Calculated properties

formula  space group  case  theory  remark  work function φ [eV]
Ti₅In  Cmmm, orthorhombic  (010) surface, 12.5 Å film  r²SCAN  -  3.94
Cu₂SiSe₃  Cc, monoclinic  (010) surface, 5.8 Å film  PBEsol+U  doubtful  5.47
Ca₂VIr₃  P6₃/mmc, hexagonal  (101̄0) surface, 4.7 Å film  r2SCAN+SOC  -  2.95
CrP₂  -  slab model of the (100) surface, about 7 Å thick, with Mo for the outermost Cr  HSE  -  4.56
PdNiSb  F-43m  (110) surface, 8.3 Å film  r²SCAN  -  4.81
RbAgInCl₆  C2, monoclinic  (100) surface, 3.5 Å film  HSE  -  6.60
Rh₂B  Pnma, orthorhombic  (010) surface, 7.5 Å film  SG4  -  4.82
Ca4In2O  I41/amd  (110) surface, 8.6 Å film  r²SCAN  -  2.83
NbSn₂S₆  -  atomically thin sheet  HSEsol+SOC  -  6.21
Rh  -  slab model of the (0001) surface, about 13 Å thick, with Pd for the outermost Rh  LDA  -  5.49
Cu2InSe2S  Cc  (010) surface, 5.9 Å film  r²SCAN  -  5.70
Mg3Gd2Ni2  Cmmm  (110) surface, 7.6 Å film  GGA-PBEsol  -  3.32
CoPd2  C2/m  (100) surface, 19.4 Å film  HSE  -  4.53
GaBi2  I4/mmm  (110) surface, 13.2 Å film  LDA  -  4.27
Hf₂CN  I4₁/amd, tetragonal  (101) surface, 8.1 Å film  GGA-PBEsol  -  2.55
RuIrCuAl  P4mm, tetragonal  (110) surface, 8.1 Å film  LDA  -  4.93
TiMo₃  Cmmm, orthorhombic  (010) surface, 6.7 Å film  HSE  -  4.72
Mn₄Al₃  -  slab model of the (001) surface, about 10 Å thick ({100} on the underlying cubic axes), with Cd for the outermost Al  LDA  -  4.30
SrMg₂Ag  Cmcm, orthorhombic  (001) surface, 4.2 Å film  mTASK  -  2.48
AuCuIn₄  P4/mmm, tetragonal  (101) surface, 3.7 Å film  GGA-PBEsol  doubtful  3.98
Al  -  slab model of the (0001) surface, about 14 Å thick  r²SCAN  -  4.08
MnRhTe  -  (110) film, about 11 Å thick (on the ordered crystal's own axes), with Cd for the outermost Mn  HSE  -  4.45
K₃ReH₆  Fm3̄m, cubic  (110) surface, 9.0 Å film  GGA-PBEsol  -  1.99
La₂RhSn₄  Amm2, orthorhombic  (110) surface, 6.5 Å film  BEEF-vdW  -  3.88